DFT results

Calculations on hexagonal Sb₂Te [P3̄m1, trigonal] (-0.8% [11̄00] uniaxial strain) with vdW-DF yield a mean atomic volume of 37.0 Å3/atom.